| Formula | Case | Theory | Remark | Shortest bond length of the Si atom, to Mo [Å] | Bader effective charge of the Si atom (negative = electrons gained) [e] |
|---|---|---|---|---|---|
| Si on Mo's site in a stack of monoclinic HfO2(010) between Mo(110) electrodes | in the electrode's outer plane at interface 1, at a site bonded to 10 Mo + 1 O, 9.4×10¹³ per cm² | DFT (r2SCAN) | one site in one model | 2.510 | -0.59 |